Calculated properties

gallium monoarsenide, point defect Ni<sub>Ga</sub>, q = -1, 2 unpaired spins; PBEsol (remark: its small supercell probably lowers the symmetry; from a small supercell, whose images affect the defect strongly; sensitive to a small gap between the defect's levels); Ni–As bond-stretching force constant (4 nearest As neighbours): 5.7 eV/Å²
cubic boron monoarsenide (F-43m), point defect Ni<sub>B</sub>, q = -1, 2 unpaired spins; HSE06 (remark: from a small supercell, whose images affect the defect strongly; rough, as an atom is too loosely held to be harmonic); Ni–As bond-stretching force constant (4 nearest As neighbours): 11.7 eV/Å²